Formula  Symmetry  Case  Method  Remark  Minimum resonant phonon-scattering frequency, sharp or broad, from the phase shifts δ(ω) [THz]
diamond-cubic Ge  Fd-3m  interstitial C, charge +1, 1 unpaired electron  HSE06 (partly with r2SCAN force constants) + T-matrix  not checked against measurements; leaves out scattering by the defect's spin or reorientation; rough, as its electronic state depends on the k-points  1.8
diamond cubic Si  Fd-3m  In on Si's site, charge -1  r2SCAN + T-matrix  not checked against measurements  2.5